Calculated properties

Q: What does PBEsol give for Sn₂GeSi₃N₈ (No. 6) (+2.25% biaxial strain in the (001) plane)?
A: The calculated bandgap is 1.88 eV.

Q: What does mBJ give for BiSc₂O₄I (No. 123)?
A: The direction-averaged hole mass m_h (harmonic mean) is 1.528 m_0.

Q: What does PBEsol give for ZnCuO₂ (No. 156)?
A: The electronic density of states at the Fermi level N(E_F) is 0.632 states/eV per atom, the ⟨v_F⟩ is 2.280 10⁵ m/s, the Hill-averaged shear modulus G_H is 30.66 GPa, the VRH Young's modulus is 85.99 GPa, the elastic constant C11 is 193.3 GPa and the elastic constant C12 is 132.0 GPa.

Task: estimate the PET-OMAD-S (machine-learned potential) result for Nb₂TaN₃ (No. 12) (at 7.5 GPa).
Answer: mean atomic volume 10.3 Å³ per atom

Task: estimate the PET-OMAD-S (machine-learned potential) result for SnZnTa₂ (No. 47) (remark: without LO-TO splitting).
Answer: maximum zone-center phonon frequency (no LO-TO splitting) 206 1/cm

Q: What does PBE+D3(BJ) give for SnGa4Te7 (P-3m1)?
A: The mean atomic volume is 26.7 Å³ per atom.

Task: estimate the r2SCAN result for WZrS₄ (No. 7).
Answer: mean atomic volume 19.3 Å³ per atom

Task: estimate the r2SCAN result for TiHf₃N₄ (No. 221) (+2% biaxial strain in the (111) plane).
Answer: mean atomic volume 11.3 Å³ per atom

Q: What does PET-OMat-S (machine-learned potential) give for PdNi (No. 12)?
A: The lowest optical phonon frequency at Γ (imaginary shown as negative) is 96.54 1/cm.

Q: What does r2SCAN give for Al₂InN₃ (No. 186)?
A: The electron band mass is 0.24 m_0.

Q: What does PET-MAD-S 1.6 (machine-learned potential) give for Pb₂SSe (No. 166) (-1.5% uniaxial strain along [1-100]) (remark: without LO-TO splitting)?
A: The maximum zone-center phonon frequency (no LO-TO splitting) is 189 1/cm.

Q: What does LDA give for TlFe₃Se₃ (No. 176) (spins alternating (0001) planes)?
A: The magnetization M is 0.00 Bohr magnetons per atom.